Calculated properties

At the PBE0-D3(BJ) level, the gas-phase reaction FeBr2 → FeBr + Br shows a Fe-Br distance to the leaving ligand in the reactant of 2.271 Å, a total Wiberg-Mayer bond order to the leaving ligand of 0.67, a relaxed force constant of the bond that breaks of 207 N/m, a Bader charge on the leaving ligand in the reactant of -0.58 e and an electronic dissociation energy to unrelaxed fragments of 425 kJ/mol.